Calculated properties

* 1T-PdS2 (P-3m1): r2SCAN+rVV10 computed band gap of the free-standing monolayer 1.36 eV
* LiMg3S2Br3 (P3m1): r2SCAN+rVV10 computed band gap of the free-standing monolayer 1.93 eV
* LiOH (P4/nmm): r2SCAN+rVV10 computed band gap of the free-standing monolayer 4.69 eV
* Ag(NH3)Br (P21/m): r2SCAN+rVV10 computed band gap of the free-standing monolayer 2.97 eV
* BiInTe3 (P3m1): r2SCAN+rVV10 computed band gap of the free-standing monolayer 0.94 eV
* TaTe4I (P-1): r2SCAN+rVV10 computed band gap of the free-standing monolayer 0.73 eV
* BiTeI (R3m): r2SCAN+rVV10 computed band gap of the free-standing monolayer 1.88 eV
* HfGePo2Te2 (Cm): vdW-DF-cx computed band gap of the free-standing monolayer 0.31 eV